DFT results

1. SrPo3 [C2/m]: DFT-r2SCAN volume 42.4 Å3/atom
2. Bi2O7Ti2 [P2_1, No. 4]: r²SCAN+U shear modulus of elasticity 53 GPa, Young's modulus (Y) 134 GPa
3. NaCaCu2H6 [P4/mmm]: DFT-r2SCAN phonon-limited resistivity at room temperature along the most conductive direction (r2SCAN, with any spin-orbit correction) 8.88 μΩ cm
4. FeMnNS [Pna2_1, No. 33]: DFT-r2SCAN ρ 4.36 g/cm^3, energy relative to competing phases 69 meV atom⁻¹, E_coh 4.48 eV/atom
5. LaErSc2O6 [Pmc21]: DFT-r2SCAN ρ 6.45 g/cm^3, energy relative to competing phases 29 meV atom⁻¹
6. ordered Mg0.25Hg0.75Te [P-43m, No. 215], temperature: 600, bands: hse06, carriers: holes, doping: 19: perturbation theory (r²SCAN) high-frequency dielectric constant used as input to AMSET 10.7
7. β1-AlCu3: DFT-r2SCAN rms Fermi velocity 12.46 10⁵ m/s, plasma frequency ωp along a 9.25 eV, unscreened plasma frequency along b 9.25 eV, c-axis plasma frequency 9.25 eV
8. Cu2LiSi [Fm-3m, No. 225]: DFT-PBEsol shear modulus of elasticity 62 GPa, Young's modulus (Y) 159 GPa
9. ordered CuGaSe0.5S1.5 [C2, No. 5]: r²SCAN+rVV10 total magnetic moment per atom 0.00 Bohr magnetons per atom
10. Sb4Ta5 [I4/m, No. 87]: DFT-r2SCAN theoretical Eg 0.00 eV
11. CsAlO2 [Fd-3m]: r²SCAN0, of the electrons alone, at long wavelengths optical anisotropy Δn 0.000, RI 1.709
12. AuBeCuGeTe4 [I-4, No. 82], temperature: 600, bands: hse06, carriers: electrons, doping: 19: perturbation theory (r²SCAN) high-frequency dielectric constant used as input to AMSET 15.3
13. GeS2 [P42/nmc]: optB86b-vdW ρ 3.33 g/cm^3, energy relative to competing phases 22 meV atom⁻¹ [measured: GeS2 (orthorhombic, Fdd2): density 2.94 g/cm³ (287 K)]
14. Hf6N15Sc8Zn [C2/m, No. 12], (10-2) slab: DFT-PBEsol workfunction 2.35 eV
15. ReRhSi3 [Pbcn, No. 60]: DFT-PBEsol volume 14.0 Å3/atom
16. GdTa7O19 [P-6c2], (10-14) surface: DFT-r2SCAN surface formation energy 1.53 J m-2
17. Ba8CdO24Sb6Sn [I-4m2, No. 119]: r²SCAN+rVV10 ρ 6.90 g/cm^3, energy relative to competing phases 3 meV atom⁻¹, E_coh 5.02 eV/atom
18. Au3PtSn4Y4 [P-43m, No. 215]: DFT-PBEsol volume 24.2 Å3/atom
19. Ga2AsTe [P-3m1]: DFT-HSE06 theoretical smallest direct gap 1.37 eV, theoretical SOC-corrected band gap 0.84 eV
20. ErInO3 [P6_3cm, No. 185]: DFT-r2SCAN electron Fröhlich coupling constant α 1.50, Fröhlich polaron binding energy for electrons 98.4 meV, effective mass of the large electron polaron 0.496 m_e, average energy of the polar LO modes 64 meV, optical dielectric constant entering the Fröhlich polaron model 4.07, static relative permittivity εs entering the polaron model 12.7
21. As9Ba11Ga [Iba2, No. 45], temperature: 300: Boltzmann equation in PET-MAD, on a structure that the potential relaxed and DFT didn't MLIP-BTE ⟨κ_lat⟩ at room temperature 0.47 W/(m K), maximum directional lattice thermal conductivity κ_lat at room temperature (BTE with MLIP force constants) 0.49 W/(m K), lattice contribution to the thermal conductivity at room temperature, minimized over direction (Boltzmann equation, ML interatomic potential) 0.44 W/(m K), highest-to-lowest directional ratio of lattice thermal conductivity κl at room temperature obtained by solving the BTE with a machine learning potential (MLP) 1.10, isotropic average of κl at room temperature in the absence of isotopic disorder (MLFF-based Boltzmann transport calculation) 0.47 W/(m K), mean relative phonon linewidth at room temperature (BTE, machine-learning potential) 4.19 %
22. CoNi8 [I4/mmm]: DFT-r2SCAN total magnetic moment per atom 0.86 Bohr magnetons per atom
23. Cu2CdPtO4 [C2/m]: r²SCAN+rVV10 formation enthalpy -0.79 eV/atom
24. Cu2O11Ta4 [C222_1, No. 20]: r²SCAN+U formation enthalpy -2.71 eV/atom